{"formula": "GaAl3N4", "sg": "No. 115", "case": "-3.6% (001) biaxial strain", "xc": "DFT (r2SCAN)", "strain normal to the (001) plane [%]": 3.624}
{"formula": "anatase-type TaNO", "case": "-0.75% (001) biaxial strain", "xc": "DFT (r2SCAN)", "strain normal to the (001) plane [%]": 1.074}
{"formula": "BaCaIn2Al2Te8", "sg": "No. 89", "case": "-3% (001) biaxial strain", "xc": "DFT (r2SCAN)", "strain normal to the (001) plane [%]": 1.230}
{"formula": "Ba2HfSe4", "sg": "I4/mmm", "case": "+1.5% biaxial strain in the (001) plane", "xc": "hybrid DFT (HSE06)", "strain normal to the (001) plane [%]": -0.835}
{"formula": "MgCdS2", "sg": "No. 115", "case": "-1.2% (001) biaxial strain", "xc": "DFT (r2SCAN)", "strain normal to the (001) plane [%]": 1.738}
{"formula": "Y2ScInN4", "sg": "No. 99", "case": "-1% (001) biaxial strain", "xc": "DFT (r2SCAN)", "strain normal to the (001) plane [%]": 0.782}
{"formula": "PdPtAgGa", "sg": "No. 139", "case": "+2% (001) biaxial strain", "xc": "DFT (r2SCAN)", "strain normal to the (001) plane [%]": -2.803}
{"formula": "ScAlN2", "sg": "No. 141", "case": "+1.5% (001) biaxial strain", "xc": "DFT (r2SCAN)", "strain normal to the (001) plane [%]": -0.882}
{"formula": "InAlP2", "sg": "No. 122", "case": "-1.5% (001) biaxial strain", "xc": "hybrid DFT (HSE06)", "strain normal to the (001) plane [%]": 1.522}
{"formula": "Cs2MoOBr5", "sg": "No. 107", "case": "+3% (001) biaxial strain", "xc": "hybrid DFT (HSE06)", "strain normal to the (001) plane [%]": -2.777}
{"formula": "Pb2Fe2OS2F2", "sg": "No. 139", "case": "-2% (001) biaxial strain", "xc": "DFT (r2SCAN)", "strain normal to the (001) plane [%]": 2.289}
{"formula": "TiSiO4", "sg": "No. 82", "case": "+1% (001) biaxial strain", "xc": "DFT (PBEsol)", "strain normal to the (001) plane [%]": -1.506}
{"formula": "MgTa2O6", "sg": "P42/mnm", "case": "-1.5% biaxial strain in the (001) plane", "xc": "DFT (r2SCAN)", "strain normal to the (001) plane [%]": 0.961}
{"formula": "AgAlSe2", "sg": "No. 115", "case": "+1.2% (001) biaxial strain", "xc": "DFT (r2SCAN)", "strain normal to the (001) plane [%]": -1.444}
{"formula": "K2TlTaSe4", "sg": "No. 121", "case": "-1.2% (001) biaxial strain", "xc": "DFT (r2SCAN)", "strain normal to the (001) plane [%]": 0.344}
{"formula": "Cs2SrF4", "sg": "I4/mmm", "case": "-0.5% biaxial strain in the (001) plane", "xc": "DFT (r2SCAN)", "strain normal to the (001) plane [%]": 0.293}